Calculated properties

orthorhombic ordered In0.25Ga0.5Al0.25As in #38 | DFT (LDA) (remark: doubtful: it includes the strain energy of another functional's geometry) | formation energy referenced to the Amm2 phases of In3AlAs4 and Ga3AlAs4: 13.15 meV per atom